* Ba6Pd2N (P21/c): r2SCAN V/N 37.7 A^3/atom
* CsKH4 (P1): r2SCAN m_e* 0.84 m₀
* tetragonal ScNiIrGa (I-4m2): r2SCAN Im ε_inter at ħω = 0.5 eV 30, Im ε_inter at ħω = 0.75 eV 27, Im ε_inter at ħω = 1 eV 34, Im ε_inter at ħω = 1.25 eV 28, Im ε_inter at ħω = 1.5 eV 22, Im ε_inter at ħω = 2 eV 16
* Fe-1212 (Sr2YCu2FeO7) (Ima2): r2SCAN + spin-orbit coupling m_orb(Cu) for M ∥ c 0.020 μB, m_orb(Fe) for M ∥ c 0.013 μB, orbital moment μ_L of Cu for b-axis magnetisation 0.020 μB, orbital moment μ_L of Fe for b-axis magnetisation 0.012 μB
* Ni5CuGe2 (Pbam): r2SCAN Im ε_inter at ħω = 0.5 eV 17, Im ε_inter at ħω = 0.75 eV 31, Im ε_inter at ħω = 1 eV 64, Im ε_inter at ħω = 1.25 eV 67, Im ε_inter at ħω = 1.5 eV 45, Im ε_inter at ħω = 2 eV 20
* monoclinic InAl2CrS6 (C2/c): HSE06 calculated band-gap energy 2.10 eV
* monoclinic Ag3TcBr7 (Cm): r2SCAN+rVV10 m_e* 7.50 m₀
* monoclinic C2H10GaN (C2/c): r2SCAN+rVV10 shear modulus 4.8 GPa, Young modulus 12.0 GPa, transverse contraction ratio 0.26, mass density 1.56 g/cm³, bulk modulus (K) 8.3 GPa, universal elastic anisotropy (A_U) 0.59
* hexagonal Sc3Ni2RuGa3 (P-62m): r2SCAN absorption cross section per unit volume of a small sphere in water from 400 to 700 nm 13 μm²/μm³, absorption cross section per unit volume of a small sphere in water from 700 to 1350 nm 7.0 μm²/μm³
* cubic La4MgFe (F-43m): r2SCAN V/N 30.9 A^3/atom
* cubic MoMnRhGe (F-43m): r2SCAN reflectivity at 450 nm 52 %, reflectivity at 550 nm 56 %, reflectivity at 633 nm 54 %, reflectivity at 650 nm 54 %
* monoclinic Rb2PrErTe4 (P2/m): r2SCAN+rVV10 shifted to the HSE06 gap index of refraction at 589 nm for light polarized perpendicular to the ab-plane 2.60, index of refraction for b-polarized light (589 nm) 2.92, refractive index n along [100] at λ = 589 nm 2.92